DFT results

| crystal | symmetry | method | calculated band gap E<sub>g</sub> [eV] |
|---|---|---|---|
| monoclinic NaAmBO<sub>3</sub> | C2/m | HSE06 | 0.9 |
| triclinic BaSr<sub>2</sub>CrF<sub>8</sub> | P-1 | HSE06 | 4.7 |